DFT results

At the HSE06 at r2SCAN's lattice level, the N-N pair (N_O–N_O) in bixbyite In₂O₃ (C2-symmetric defect with net charge +1) shows a nitrogen–nitrogen bond distance in the defect centre of 1.396 Å.